VSi2N4 (P63/mmc) was studied in DFT-r2SCAN, where its bulk modulus equals 104 GPa.

SnMg4B2 (R3m) was studied in DFT-r2SCAN, where its atomic volume equals 16.7 Å3/atom.